DFT results

hybrid DFT (HSE06) predicts that an adatom of In on free-standing monolayer GaSe (remark: such values missed their lab check) has a charge-state transition level (+/0) referenced to the VBM of 2.25 eV, a charge-state transition level (+/0) under the CBM of 0.60 eV, a Fermi-level position of the +1/0 charge-state transition, with the vacuum level as zero of -4.06 eV, a charge-state transition level (0/−) referenced to the VBM of 2.32 eV, a charge-state transition level (0/−) under the CBM of 0.53 eV and a Fermi-level position of the 0/-1 charge-state transition, with the vacuum level as zero of -3.99 eV.
rev-vdW-DF2 predicts that the reaction MoO2(acac)2* → MoO2(CH3C(O)CHC(CH2)O)(acac)* + H* on Mo(321) precovered with 9.0 NH per nm² (1.67 nm² cell, acac: acetylacetonate) (remark: this method missed its lab check on clean surfaces' barriers; the layer rearranges into a higher form than its reference, and a lower one may exist; the search may have missed a lower arrangement of the layer) has an E_a from the adsorbed reactant of 0.46 eV and an apparent activation barrier, referenced to the gas-phase reactant of -3.34 eV.
PBEsol at r²SCAN's lattice predicts that a fluorine substitutional on oxygen adjacent to interstitial hydrogen in alpha-quartz germanium dioxide (charge 0, C1 symmetry, local vibrational mode: the highest of 3, mainly a stretch of Ge-H) has a wave number within the harmonic approximation of 2251 1/cm.
r²SCAN+rVV10 predicts that a gain peak (mostly the O-H stretch of hydrogen-bonded OH bonded to Ta) in the infrared difference spectrum (after less before, reacting groups only, field normal to the surface, 20 cm-1 line width) of the step Ta-O-H* + HfCl4 → Ta-O-HfCl3* + HCl (earlier: TaCl5 binds at O-H and loses Cl as HCl, then H2O replaces the grafted group's Cl with OH, releasing HCl (four times)) on alpha-cristobalite SiO2 (101) surface carrying 4.9 × 10¹⁴ single silanols/cm² (1.6 nm² surface cell) (remark: such values missed their lab check in r2SCAN+rVV10; the product may have lower forms) has a wave number (harmonic) of 3437 1/cm.
rev-vdW-DF2 gives Co(CO)4_ad on the CoAl(110) facet terminated by both Al and Co and already bearing CH3CH(CH2)CH3 at a surface density of 2.2 nm⁻² (supercell area of 0.91 nm²) (remark: it may split as it lands) a net atoms-in-molecules (AIM) charge of the adsorbate of -1.23 e, an adsorbate-induced work function change of 0.89 eV and a highest harmonic wavenumber of the adsorbate of 1969 1/cm.
rev-vdW-DF2 gives SiH3SiHSiH3 adsorbed on Si-terminated NbSi2(10-12) precovered with 5.2 I per nm² (1.53 nm² cell) (remark: this method missed its lab check on clean surfaces; the surface itself rearranges; the layer rearranges into a higher form than its reference, and a lower one may exist) a formation energy w.r.t. SiH4(g) + H2(g) of -0.60 eV.
PBEsol on HSE06 geometries gives a scandium substitutional on aluminum adjacent to an yttrium substitutional on aluminum in wurtzite aluminum nitride (P6_3mc) (charge -1, spin 1/2, about C1 symmetry, nucleus: Y with 5 N at 2.15 to 3.00 Å, part of the defect, 3.05 Å from the atom with the most spin) (remark: hardly checked against measurements for such a metal; the isotropic part lacks core polarization) a ⁸⁹Y Fermi contact coupling a_iso of -34.5 MHz and a ⁸⁹Y dipolar hyperfine coupling constant T (A∥ = A_iso + 2T) of -9.18 MHz.
hybrid DFT (HSE06) gives Hg on Al's site in alpha-Al2O3 (R-3c) (charge +1, spin 1, about C3 symmetry, nucleus: O with 3 Al at 1.87 to 2.03 Å and 1 Hg at 2.17 Å, 2.17 Å from the atom with the most spin, mean of 3 alike) a p-projected spin magnetization within the atom's PAW sphere of 0.231 electrons.